Computed values

Mg₃CuZn₂CdSi₂ (Amm2) | PET-MAD-S 1.6 (machine-learned potential) | bulk modulus 73 GPa
HfMnIrRh (F-43m) | SOGGA11 | bulk modulus 181 GPa
L12 ScIr₃ | PBEsol | bulk modulus 273 GPa
Cs₂ScRuO₆ (Fm-3m) | MACE-MPA-0 (machine-learned potential) | bulk modulus 115 GPa
CsRbSn₂O₃ (R-3m) | MACE-MPA-0+D3(BJ) (machine-learned potential) | bulk modulus 20 GPa
FeNi5 (P-62m) | PET-OMat-S (machine-learned potential) | bulk modulus 180 GPa
CsHBr₂ (I4/mcm), same cell size and shape as TlHBr₂ | MACE-MPA-0 (machine-learned potential) | bulk modulus 23 GPa
V₂MoTiN₄ (P-6m2), same cell size and shape as V₂MoCrN₄ | HSE06 | bulk modulus 436 GPa